Simulation summary

C5H5FIN (P21/m, no. 11), 4.5 GPa; r2SCAN+D3(BJ) (remark: doubtful); hole effective mass mh* harmonically averaged over directions: 1.378 mₑ
ScAlCl6, isolated sheet, both in-plane lattice constants changed by +1.5%; PBEsol (remark: doubtful); hole effective mass mh* harmonically averaged over directions: 1.508 mₑ
CsHgN3O6 (R3), -4.5% biaxial strain in the (0001) plane, other dimensions held; PBEsol+D3(BJ) (remark: doubtful); hole effective mass mh* harmonically averaged over directions: 1.210 mₑ
NaAg3HfTe4 (P-43m, no. 215); TASK; hole effective mass mh* harmonically averaged over directions: 0.561 mₑ
CI2Se4 (Pna21, no. 33); vdW-DF3-opt1; hole effective mass mh* harmonically averaged over directions: 1.737 mₑ
WRe2S2Se4 (Cm); r2SCAN+D3(BJ) (remark: doubtful: the gap is so narrow that the bands may be inverted); hole effective mass mh* harmonically averaged over directions: 1.477 mₑ
NaMnAsO4 (I-4); HSE06 (remark: doubtful); hole effective mass mh* harmonically averaged over directions: 4.356 mₑ
AgCuBi2O2S2 (P-4m2, no. 115); WC; hole effective mass mh* harmonically averaged over directions: 0.526 mₑ
C3I3N3 (R-3c, no. 167), 1.5 GPa; LDA (remark: doubtful); hole effective mass mh* harmonically averaged over directions: 1.069 mₑ
zinc(II) sulfide (ZnS) (P3m1, no. 156); PBEsol; hole effective mass mh* harmonically averaged over directions: 0.377 mₑ [experiment: ZnS (phase not stated): hole mass = 0.59 m_e]
CsCl-type barium monoxide (Pm-3m, no. 221); r²SCAN; hole effective mass mh* harmonically averaged over directions: 0.940 mₑ
C10H10Cl4N2Pt (C2/m, no. 12), 1.5 GPa; HSE06+D3(BJ) (remark: doubtful); hole effective mass mh* harmonically averaged over directions: 4.715 mₑ
LiLuNiGe (F-43m, no. 216), fixed LiLuNiSi cell; r²SCAN; hole effective mass mh* harmonically averaged over directions: 0.285 mₑ; maximum local spin moment: 0.000 μ_B
hexagonal diamond elemental silicon; LDA (remark: doubtful: the gap is so narrow that the bands may be inverted); hole effective mass mh* harmonically averaged over directions: 0.267 mₑ [experiment: Si (Fd-3m): hole mass = 0.55 m_e]
delafossite silver aluminum oxide (R-3m, no. 166); SCAN (remark: doubtful); hole effective mass mh* harmonically averaged over directions: 1.113 mₑ
C8H14O6Te2 (P-1, no. 2); r2SCAN+D3(BJ) (remark: doubtful); hole effective mass mh* harmonically averaged over directions: 2.627 mₑ
K2NiF4-type Ca2GeO4 (I4/mmm); PBEsol; hole effective mass mh* harmonically averaged over directions: 1.219 mₑ; median ħω of optical transitions: 8.896 eV
LuBiC3N6 (R3, no. 146), +1% (0001) biaxial strain; HLE16 (remark: doubtful); hole effective mass mh* harmonically averaged over directions: 2.492 mₑ
monoclinic ferrocene (C10H10Fe), 3 GPa; r2SCAN+D3(BJ) (remark: doubtful); hole effective mass mh* harmonically averaged over directions: 8.386 mₑ
ordered Ga0.5Al0.5N (C2/m, no. 12); PBEsol; hole effective mass mh* harmonically averaged over directions: 0.293 mₑ; GH: 85.81 GPa; VRH Young's modulus: 216.7 GPa; Poisson's ratio (Voigt–Reuss–Hill average): 0.263; polycrystalline longitudinal sound velocity: 7.753 km/s
AuBi3O6 (P2/m, no. 10); optB88-vdW+U (remark: doubtful); hole effective mass mh* harmonically averaged over directions: 1.401 mₑ
In6Se5S (P3m1); rev-vdW-DF2 (remark: doubtful: the gap is so narrow that the bands may be inverted); hole effective mass mh* harmonically averaged over directions: 0.091 mₑ
ZrTi2Pt3Si3 (P3m1, no. 156); vdW-DF-C09 (remark: doubtful); hole effective mass mh* harmonically averaged over directions: 0.684 mₑ
C13H12Cl2N2OZn (P-1, no. 2), 2 GPa; rVV10 (remark: doubtful: the cell isn't fully relaxed); hole effective mass mh* harmonically averaged over directions: 3.819 mₑ
Sr2AsBr (R-3m, no. 166), fixed Sr2AsCl cell; r²SCAN; hole effective mass mh* harmonically averaged over directions: 0.670 mₑ; GH: 23.13 GPa; VRH Young's modulus: 57.96 GPa; elastic stiffness constant C11: 76.30 GPa; elastic stiffness constant C12: 23.16 GPa
Al4B3Sb7 (Imm2, no. 44); SCAN; hole effective mass mh* harmonically averaged over directions: 0.143 mₑ
MoH3F3 (R3m, no. 160), 8 GPa; rMS-RPBEl; hole effective mass mh* harmonically averaged over directions: 1.513 mₑ
SrCF (C2/m, no. 12), -4.5% (001) biaxial strain; HSE06 (remark: doubtful); hole effective mass mh* harmonically averaged over directions: 5.037 mₑ
TlInCl6 (C2, no. 5), (001) in-plane biaxial strain of -3.6%, no out-of-plane cell relaxation; r2SCAN+D3(BJ) (remark: doubtful); hole effective mass mh* harmonically averaged over directions: 1.955 mₑ
silicon dioxide (SiO2) (Cc, no. 9); PBEsol (remark: doubtful); hole effective mass mh* harmonically averaged over directions: 2.513 mₑ
AlB4N5 (I-4, no. 82), [001] axis strained uniaxially by -3%; GFN1-xTB (tight binding); hole effective mass mh* harmonically averaged over directions: 0.914 mₑ; energy relative to the unstrained structure: 8.483 meV atom⁻¹; uniaxial tensile stress (negative in compression): -12.98 GPa
ordered Mg0.5Zn0.5Se (I-42d, no. 122); PBEsol; hole effective mass mh* harmonically averaged over directions: 0.351 mₑ